HSE run on Fr2SnI4(100) slab [I4/mmm, No. 139], 6.1 Å film finished: calculated min. direct gap = 2.214 eV
GGA-PBEsol run on RuIr2NiAl4 [P4mm, No. 99], Cu_Ir defect (14-fold site), 1 in 8 finished: substitution energy E_sub = 1.60 eV
HSE run on Mg3BN3 [P63/m], (0001) surface, 4.5 Å film finished: EA = 2.49 eV
GGA-PBEsol run on Sr2LaRh(11-20) slab [R3m, No. 160], 10.4 Å film finished: specific surface energy = 0.56 J m⁻²
GGA-PBEsol run on In2B2PAs3 [P-4m2, No. 115] finished: cell volume per atom = 19.4 Å³/atom
DFT-LDA run on Sc3In3Ga2N8 [P2/m, No. 10], V_Sc^{0} defect (site 2 of 2), 32-atom cell, from the pure elements (remark: doubtful: it includes the strain energy of another functional's geometry) finished: E_form = 8.05 eV
B3PW91 run on Sr4SnPbS6 [C2, No. 5] finished: median energy of optical transitions = 5.753 eV
DFT-LDA run on Mn2FeAl3 [P4/mmm, No. 123] finished: density of states N(E) averaged over approximately EF ± 0.2 eV = 0.739 states/eV per atom, spin polarization near EF = -36.21 %, highest spin moment of any atom = 2.222 Bohr magnetons
PET-MAD-S 1.6 (machine-learned potential) run on YPdGa(001) slab [Pnma, No. 62], 3.8 Å film finished: specific surface energy = 1.37 J m⁻²
vdW-DF-cx run on Rh2Ni3, (001)-oriented slab, about 13 Å thick ({110} on the underlying cubic axes) finished: density of states N(E) averaged over approximately EF ± 0.2 eV = 2.032 states/eV per atom, spin polarization near EF = -23.89 %, highest spin moment of any atom = 0.612 Bohr magnetons
r²SCAN run on HfZr2MoC4 [P-1, No. 2], F_C defect (next to 2 Hf, 1 Mo and 3 Zr), 1 in 16 finished: lattice parameter a = 3.268 Å, cell parameter along the b axis = 5.632 Å, c lattice constant = 5.635 Å, average nearest-neighbor distance at the 6-coordinate dopant site = 2.473 Å, volume change per atom = 1.166 %
SevenNet-0 (machine-learned potential) run on Y6AsN2S2(110) slab [C2/m, No. 12], 10.6 Å film finished: specific surface energy = 0.62 J m⁻²
PBEsol+SOC run on Ta2Co6B [Fm-3m], (111) surface, 4.2 Å film finished: electron work function = 5.23 eV
HISS run on Sc3RhAu2 [P4/mmm, No. 123], Au_Rh^{0} defect, 24-atom cell finished: density of states N(E) averaged over approximately EF ± 0.4 eV = 0.431 states/eV per atom
BEEF-vdW run on Cr5BSi3 [P63/mcm], Ti substituting for Cr (8-fold site), 1 in 20 finished: density of states N(E) averaged over approximately EF ± 0.4 eV = 0.890 states/eV per atom, spin polarization near EF = -3.40 %, highest spin moment of any atom = 0.661 Bohr magnetons
r2SCAN+SOC run on Ba8Bi5Te [I-4, No. 82], C_i^{0} defect, 28-atom cell, from the pure elements (remark: doubtful: it includes the strain energy of another functional's geometry) finished: E_form = 3.67 eV